Computed values

When BaCo2AsP (I4mm) is calculated with r²SCAN, the calculated density is 6.40 g/cc, the energy above the convex hull of competing phases is 49 meV/atom, the cohesive energy of the solid is 4.29 eV per atom and the density of states at the Fermi level is 0.50 per eV per atom.
When AuScGeO₅ (P1̄) is calculated with r²SCAN, the calculated Eg^dir is 2.23 eV.